{"formula": "HgGa2Se2", "sg": "R-3m", "case": "(0001) surface, ending in half a plane of Hg over Se, from the bulk band edges", "xc": "r2SCAN+rVV10", "electron affinity (EA) [eV]": 4.1}
{"formula": "Sr2P2S6", "sg": "P21/c", "case": "F on S's site, site 4e at 0.09 0.2 0.94, in the growth that favours it most", "xc": "r2SCAN with HSE06 band edges", "remark": "further charges may be stable", "defect formation energy E^f for a mid-gap Fermi level [eV]": 1.34}